DFT results

Ba<sub>3</sub>InCrO<sub>6</sub> (#167) (temperature: 1600) was studied in PET-OMat, where its spread in axial thermal expansivity (largest minus smallest) from 300 to 1600 K, by molecular dynamics with a foundation-model potential equals 4.1 ppm/K. Within PET-MAD, ZrNb<sub>5</sub>C<sub>4</sub> (#12) (temperature: 1600) is found to have a spread in axial thermal expansivity (largest minus smallest) from 300 to 1600 K, by molecular dynamics with a foundation-model potential of 5.0 ppm/K. Nb3AlC (Cmcm) (temperature: 1600) was studied in PET-MAD, where its spread in axial thermal expansivity (largest minus smallest) from 300 to 1600 K, by molecular dynamics with a foundation-model potential equals 6.9 ppm/K. VMoC (#156) (temperature: 1600) was studied in PET-MAD, where its spread in axial thermal expansivity (largest minus smallest) from 300 to 1600 K, by molecular dynamics with a foundation-model potential equals 3.6 ppm/K. MgZr<sub>2</sub>N<sub>3</sub> (#62) (temperature: 1600) was studied in PET-MAD, where its spread in axial thermal expansivity (largest minus smallest) from 300 to 1600 K, by molecular dynamics with a foundation-model potential equals 1.2 ppm/K. CaNbB<sub>4</sub> (#191) (temperature: 1600) was studied in PET-MAD, where its spread in axial thermal expansivity (largest minus smallest) from 300 to 1600 K, by molecular dynamics with a foundation-model potential equals 2.9 ppm/K. Zr<sub>4</sub>SiN<sub>2</sub> (#63) (temperature: 1600) was studied in PET-MAD, where its spread in axial thermal expansivity (largest minus smallest) from 300 to 1600 K, by molecular dynamics with a foundation-model potential equals 2.1 ppm/K. Ni<sub>2</sub>B (dinickel boride) (#140) (temperature: 1600) was studied in PET-MAD, where its spread in axial thermal expansivity (largest minus smallest) from 300 to 1600 K, by molecular dynamics with a foundation-model potential equals 6.8 ppm/K. Within PET-MAD, HfZr<sub>5</sub>N<sub>5</sub> (#12) (temperature: 1600) is found to have a spread in axial thermal expansivity (largest minus smallest) from 300 to 1600 K, by molecular dynamics with a foundation-model potential of 0.3 ppm/K. FeSi<sub>17</sub>N<sub>24</sub> (#6) (temperature: 1600) was studied in PET-OMat, where its spread in axial thermal expansivity (largest minus smallest) from 300 to 1600 K, by molecular dynamics with a foundation-model potential equals 1.0 ppm/K.